First-principles data

MgZn7O8 (space group Fm-3m); PBEsol+D3(BJ); enthalpy of mixing ΔH$_{mix}$ from the Fm$\bar{3}$m end members ZnO and MgO: -12.13 meV/atom